Simulation summary

PBEsol on r2SCAN+rVV10 geometries predicts that anatase TiO2 with 4 Sb for Ti and 1 Ti vacancy in 12 formula units (lowest arrangement found, stress-free, space group P1, the ideal anatase cell's axes a ≤ b) (remark: not checked against measurements) has a mean Born effective charge Z*aa of O of -2.49 e, a mean Born effective charge Z*bb of O of -2.51 e and a Born effective charge along c averaged over all O ions of -2.29 e.